| Formula | Symmetry | System | Method | Remark | Result |
|---|---|---|---|---|---|
| alpha-quartz silicon(IV) oxide | No. 154 | Al_Si-As_Si pair, total magnetic moment 0 μB for q = 0 and 1 μB for q = -1 | r²SCAN + one-dimensional multiphonon theory with HSE06 coupling | one charge is never the lowest (negative U); the carrier changes its orbital on the way; other routes probably dominate; such values missed their lab check badly, and real capture can be far faster | direct multiphonon capture cross-section at 300 K (hole capture at charge -1) 5.9e-20 cm² |
| 4H-carborundum | - | Ir_i, 4H polytype, charge +2, spin 1/2, about Cs symmetry, nucleus: Ir with 6 C at 2.17 to 2.36 Å and 5 Si at 2.18 to 2.63 Å, part of the defect and with the most spin | PBEsol on HSE06 geometries | this charge is never the stable one; sensitive to the k-mesh | net spin on the atom (in its Voronoi cell) 0.369 electrons |
| outdiffusion of nitrogen at the Al3Ti(110) surface with Al termination | - | N_sub → N_ads between lowest-energy sites, starting depth ≤ 2.15 Å, weakest-bound of 7 adatoms per cell (10.0 nm⁻²), the rest coadsorbed | BEEF-vdW on rescaled rev-vdW-DF2 geometries | not checked against measurements; the layer reconstructs the surface, and other reconstructions may be lower; a whole plane shifted sideways, so it may depend on the slab's size; metastable, as a structure with a displaced host atom lies lower; the highest saddle may be that of a move along the surface; the saddle leads to a state with a displaced host atom; not the effective barrier, as the route passes a lower minimum that would trap the atom | energy of the saddle point relative to the starting site (without zero-point energy) 1.04 eV |
| reaction Ni(iPr-dad)2* + O* → Ni(CH3CH(CH3)NCHCHNC(CH3)CH3)(iPr-dad)* + OH* on Ni(111) | - | iPr-dad: 1,4-diisopropyl-1,4-diazabutadiene | rev-vdW-DF2 | - | zero-point correction to the forward barrier -0.18 eV |
| rhombohedral dibismuth triselenide | No. 166 | Mn_Bi | r²SCAN+rVV10 with HSE06 band edges | this method missed its lab check | lowest stable charge -1 e |
| a Si dangling bond (backed by two Si and one O) near the interface of Al2O3/SiO2 on Si(001) | - | 0.5 Å into the Si from interface 1, the upper (001) face of Si against SiO2, total charge 0, reaction: Si• + H2 → Si-H + H | HISS | one path at one site in one model; the released atom ends up bonded, not free; the same calculation in HSE06 missed its lab check | forward barrier 0.87 eV; reverse barrier 0.74 eV; reaction energy (final less initial state) 0.13 eV |
| titanium(III) nitride | No. 225 | P_i, P on the N site with the host atom pushed off it, p(P2) = 1 bar, assuming no compound formation | r2SCAN | not checked against measurements; the small cell strains the interstitial, raising its energy | log10 of the solubility in P atoms per host atom (100 °C) -105.4; log10 of the solubility in P atoms per host atom (400 °C) -60.3; log10 of the solubility in P atoms per host atom (800 °C) -39.4 |
| wurtzite GaN | P63mc | F on N's site next to In on Ga's site, charge +1, spin 1/2, about Cs symmetry, nucleus: Ga with 4 N at 1.93 to 1.97 Å, 5.52 Å from the atom with the most spin, mean of 2 alike | PBEsol on HSE06 geometries | this charge is never the stable one | quadrupole coupling eQVzz/h of ⁶⁹Ga 8.32 MHz; net spin on the atom (in its Voronoi cell) 0.003 electrons |
| water attack on the Si-O bond of SiF2-O in the SiF2O(SiH2O) ring (cluster model for strained SiO2), aided by H3PO4, in aqueous solution | - | associative pathway, 3 additional explicit waters, etchant concentration 1 mol/L | PBE0-D3(BJ)/SMD//B3LYP-D4 | this method missed its lab check; rough, as its top isn't a saddle | Gibbs energy barrier at 25 °C (largest rise from the reactants or any minimum reached first) 26.0 kJ/mol; log10 of the Eyring rate per bond in s⁻¹ (25 °C, 1 mol/L of etchant) 8.2 |
| a-InGaZnO4 surface at a coverage of 6.9 OH/nm² | - | band of the O-H stretch of hydrogen-bonded OH bonded to Ga and In (the lower in wavenumber of 2 such; one mode per cell) at the reacting site before the step O-H* + O-WF5* → (O)2WF4* + HF (earlier: WF6 binds at O-H and loses F as HF), slab model with a cell area of 1.2 nm² | rev-vdW-DF2 | one small patch, and a learned potential made the glass | mean length of the stretching bonds 1.002 Å |
| F on N's site with added H near the interface of SiO2 on the polar faces of GaN | - | 3.2 Å into the GaN from interface 1, the Ga face, (0001), of GaN against SiO2 | HSE06 | one site in one model; not checked against measurements | passivation reaction energy (negative if exothermic) exchanging atoms with H2 molecules (Fermi level at mid-gap of GaN) 0.66 eV |
| tetragonal strontium titanium trioxide | - | V_O-H_i pair, charge +1, on the O site with 2 Ti at 1.96 Å and 4 Sr at 2.67 to 2.85 Å, atom: O with 2 Ti at 1.85 to 2.02 Å and 4 Sr at 2.71 to 2.85 Å, 3.9 Å from the defect | PBEsol ΔSCF on r²SCAN geometries | such values missed their lab check; the H fills the vacancy | core-level O 1s binding-energy shift (relative to the same site in the perfect crystal) 0.31 eV; core-level O 1s binding-energy shift (relative to the mean over O's sites in the perfect crystal) 0.30 eV |